formula	space group	method	remark	result	lab value
eulytine (bismuth orthosilicate)	-	r2SCAN	-	modulus of rigidity 55.7 GPa; E-modulus 130 GPa; Poisson's ratio (μ) 0.17; calculated density 6.74 g/cm3; incompressibility K 65.4 GPa; Ranganathan–Ostoja-Starzewski anisotropy index 0.01	density 6.8 g/cm³ (single crystal)
CaLa2MgCo	P4/mmm	r2SCAN	metallic, and in good metals electrons carry most of the heat	bulk/shear modulus ratio 1.93; longitudinal speed of sound 3.80 km/s; shear sound velocity 2.10 km/s; Debye sound velocity v<sub>D</sub> 2.34 km/s; Debye temperature 224 K; minimum lattice contribution to the thermal conductivity 0.46 W/mK	-
orthorhombic Y<sub>5</sub>Rh<sub>6</sub>Zn	Immm	r2SCAN	-	shortest Y–Rh bond length 2.76 Å; shortest Rh–Zn bond length 2.85 Å	-
CaNiPd	Imma	r2SCAN	-	imaginary part of the dielectric constant due to interband transitions at 0.5 eV 54; imaginary part of the dielectric constant due to interband transitions at 0.75 eV 47; imaginary part of the dielectric constant due to interband transitions at 1 eV 42; imaginary part of the dielectric constant due to interband transitions at 1.25 eV 30; imaginary part of the dielectric constant due to interband transitions at 1.5 eV 24; imaginary part of the dielectric constant due to interband transitions at 2 eV 16	-